Simulation summary

Within golden rule on k·p from HSE with spin-orbit coupling, exact exchange interpolated by composition, AlGaIn2Sb4 at −2% strain is found to have a radiative recombination coefficient B of 2.21 10⁻¹⁰ cm³/s.
Within VASP (HSE06, coarse mesh), GaSb at +1.5% strain is found to have a radiative recombination coefficient B of 2.01 10⁻¹⁰ cm³/s, a common logarithm of the Auger coefficient for the direct eeh process of -28.44 cm⁶/s and an energy of the lowest X or L valley above the Γ valley of 0.269 eV.